First-principles data

HSE06 on r2SCAN geometries run on amorphous InGaZnO4 generated with a cooling rate of 270 K/ps, nearest metal to an H on metal at an O vacancy holding one H (charge -1; with two electrons trapped on metals) (remark: such values missed their lab check; a learned potential made the glass; most sites may ionize in a larger cell; some sites aren't minima in HSE06; some sites include a lasting rearrangement of the glass; most sites are probably less stable than at charge +1) finished: size of the quadrupole coupling C_Q of ⁷¹Ga (mean over 14 sites where that is Ga) = 22.3 MHz, size of the quadrupole coupling C_Q of ⁷¹Ga (lowest of 14 sites where that is Ga) = 7.9 MHz, size of the quadrupole coupling C_Q of ⁷¹Ga (highest of 14 sites where that is Ga) = 39.9 MHz, scatter (1σ) of the size of the quadrupole coupling C_Q of ⁷¹Ga (over 14 sites where that is Ga) = 7.8 MHz, size of the quadrupole coupling C_Q of ⁷¹Ga (mean over the 4 sites where it's bonded to 4 O and 1 H) = 18.8 MHz
r2SCAN meta-GGA run on indium gallium oxide (amorphous, 1 In per 1 Ga), nearest metal to an H on metal at an O vacancy holding two H (charge 0) (remark: such values missed their lab check; a learned potential made the glass; some sites include a lasting rearrangement of the glass) finished: size of the quadrupole coupling C_Q of ⁷¹Ga (mean over 9 sites where that is Ga) = 19.7 MHz, size of the quadrupole coupling C_Q of ⁷¹Ga (lowest of 9 sites where that is Ga) = 12.5 MHz, size of the quadrupole coupling C_Q of ⁷¹Ga (highest of 9 sites where that is Ga) = 31.2 MHz, scatter (1σ) of the size of the quadrupole coupling C_Q of ⁷¹Ga (over 9 sites where that is Ga) = 5.6 MHz, size of the quadrupole coupling C_Q of ⁷¹Ga (mean over the 6 sites where it's bonded to 3 O and 1 H) = 18.7 MHz, size of the quadrupole coupling C_Q of ⁷¹Ga (mean over the 3 sites where it's bonded to 4 O and 1 H) = 21.7 MHz
HSE06 on r2SCAN geometries run on amorphous oxide with a metal composition of In:Ga:Zn = 3:2:1, metal with a share of the trapped electrons at an O vacancy (charge 0) (remark: such values missed their lab check; a learned potential made the glass; some sites aren't minima in HSE06; some sites include a lasting rearrangement of the glass) finished: size of the quadrupole coupling C_Q of ⁷¹Ga (mean over 19 sites where that is Ga) = 19.1 MHz, size of the quadrupole coupling C_Q of ⁷¹Ga (lowest of 19 sites where that is Ga) = 13.0 MHz, size of the quadrupole coupling C_Q of ⁷¹Ga (highest of 19 sites where that is Ga) = 31.3 MHz, scatter (1σ) of the size of the quadrupole coupling C_Q of ⁷¹Ga (over 19 sites where that is Ga) = 4.5 MHz
LAK on r2SCAN geometries run on gallium zinc oxide (amorphous, 1 Ga per 2 Zn), nearest metal to an H on metal at an O vacancy holding one H (charge -1; with two electrons trapped on metals) (remark: such values missed their lab check; a learned potential made the glass; some sites may ionize in a larger cell; some sites include a lasting rearrangement of the glass; most sites are probably less stable than at charge +1) finished: size of the quadrupole coupling C_Q of ⁷¹Ga (highest of 10 sites where that is Ga) = 28.1 MHz, scatter (1σ) of the size of the quadrupole coupling C_Q of ⁷¹Ga (over 10 sites where that is Ga) = 6.3 MHz
LAK on r2SCAN geometries run on gallium zinc oxide (amorphous, 5 Ga per 1 Zn), nearest metal to an H on metal at an O vacancy holding two H (charge 0) (remark: such values missed their lab check; a learned potential made the glass; some sites include a lasting rearrangement of the glass) finished: size of the quadrupole coupling C_Q of ⁷¹Ga (mean over the 6 sites where it's bonded to 4 O and 1 H) = 19.3 MHz